Calculated properties

glassy InGaZnO4, Ga atom (bonded to 4 O; 2.78 Å from the defect) at interstitial H (charge -1; as a hydroxyl; nearest metals Ga at 2.5 Å, Ga at 2.5 Å, Ga at 2.8 Å, Ga at 2.9 Å and In at 3.0 Å) by HSE06 on r2SCAN geometries (remark: such values missed their lab check; a learned potential made the glass; metals trap two of the electrons, and in HSE06 such forms are almost never as stable as charge +1; includes a lasting rearrangement of the glass) -> C_Q (e²qQ/h) of ⁷¹Ga 17.0 MHz